Simulation summary

We ran B3LYP-D4/C-PCM on the first transition state in the aqueous cleavage of the Sn-O bond of SnF3-OSi(OH)3 (a cluster model of a silicate of Sn) by HF2⁻ (3 further explicit waters, etchant at 1 mol/L, a path on which the metal first binds the new group; at this point: Sn-F forms) and found that its Sn-O distance (bond to the leaving group) is 1.988 Å, its magnitude of the imaginary frequency is 114 cm-1, its Sn-F distance (forming bond) is 2.506 Å and its angle between the forming bond and the bond to the leaving group is 85 degrees.